| crystal | symmetry | theory | per-atom electron population of the occupied K(3p) states | centroid of the occupied K 3p PDOS (E_VBM = 0) [eV] | per-atom electron population of the occupied Cd(4d) states | centroid of the occupied Cd 4d PDOS (E_VBM = 0) [eV] | per-atom electron population of the occupied Sb(5s) states | centroid of the occupied Sb 5s PDOS (E_VBM = 0) [eV] |
|---|---|---|---|---|---|---|---|---|
| K2SrCdSb2 | Pmc21 | r²SCAN+rVV10 | 6.0 | -14.99 | 10 | -8.75 | 1.8 | -8.42 |